Computed values

VRuCoPt (space group Pmmm) was studied in PET-OMat-S (machine-learned potential), where its ΔH_f equals -0.29 eV atom⁻¹. Within DFT-HSE06, BAl3N2P2 (space group P3m1) (remark: doubtful: it includes the strain energy of another functional's geometry) is found to have a ΔH_f of -0.33 eV atom⁻¹. MoN2Ta3 (space group No. 156) was studied in rMS-RPBEl, where its ΔH_f equals -0.49 eV atom⁻¹. Within DFT-PBEsol, HgPbSe4Zn2 (space group No. 156) is found to have a ΔH_f of -0.41 eV atom⁻¹. Co3Ge3SiV (space group No. 146) was studied in DFT-PBEsol, where its ΔH_f equals -0.29 eV atom⁻¹. LaMnSi2Ti (space group No. 119) was studied in DFT (LDA), where its ΔH_f equals -0.59 eV atom⁻¹. Au4Pb (space group No. 87) was studied in PET-OMAD-S (machine-learned potential), where its ΔH_f equals 0.02 eV atom⁻¹. Within DFT (LDA), PdPtV6 (space group No. 200) (remark: doubtful: it includes the strain energy of another functional's geometry) is found to have a ΔH_f of -0.29 eV atom⁻¹. Within vdW-DF2, ZnIn2Se4 (zinc indium selenide) (space group No. 160) is found to have a ΔH_f of -0.52 eV atom⁻¹. Within DFT-HSE06, Al2SnN (space group P63/mmc) (remark: doubtful: it includes the strain energy of another functional's geometry) is found to have a ΔH_f of -0.13 eV atom⁻¹. Within DFT-PBEsol, CGeRu2Y (space group No. 63) is found to have a ΔH_f of -0.51 eV atom⁻¹. Within DFT (LDA), Hf3Zn5 (space group Pmmm) (remark: doubtful: it includes the strain energy of another functional's geometry) is found to have a ΔH_f of -0.14 eV atom⁻¹.